First-principles data

Q: What does rev-vdW-DF2 give for an ordered monolayer of the phosphonic acid C11H26NO3P (R-PO(OH)2 → RPO3H* + ½ H2, R = 11-aminoundecyl) on bare Ni(111) surface (surface density 3.21 molecules per nm², 1 in each cell) (remark: not checked against measurements)?
A: The energy of reaction per attached molecule starting from the unfunctionalised substrate and the gas (negative if downhill) is -2.39 eV, the ΔE_rxn per unit area (vs uncoated surface + gas, negative if exothermic) is -7.7 eV/nm² and the work function of the bare surface is 5.37 eV.

Q: What does optB88-vdW on rev-vdW-DF2 geometries give for an ordered monolayer of the alkyne C20H38 (R-C≡CH → RCC* + ½ H2, R = octadecyl) on bare Al(111) surface (surface density 3.63 molecules per nm², 1 in each cell) (remark: not checked against measurements; a thicker slab binds a little more weakly)?
A: The energy of reaction per attached molecule starting from the unfunctionalised substrate and the gas (negative if downhill) is -2.63 eV.

Task: estimate the r²SCAN+rVV10 on rev-vdW-DF2 geometries result for an ordered monolayer of the thiol C6H6S (R-SH → RS* + ½ H2, R = phenyl) on bare Ir(111) (3.93 molecules per nm², 2 per cell) (remark: not checked against measurements; a thicker slab probably binds a little more strongly).
Answer: energy of reaction per attached molecule starting from the unfunctionalised substrate and the gas (negative if downhill) -2.12 eV

Task: estimate the rev-vdW-DF2 result for an ordered monolayer of the carboxylic acid C5H10O2 (R-COOH → RCOO* + ½ H2, R = butyl) on bare Cu(110) surface (surface density 5.58 molecules per nm², 1 in each cell) (remark: not checked against measurements; a thicker slab binds a little more weakly).
Answer: energy of reaction per attached molecule starting from the unfunctionalised substrate and the gas (negative if downhill) -1.36 eV and ΔE_rxn per unit area (vs uncoated surface + gas, negative if exothermic) -7.6 eV/nm²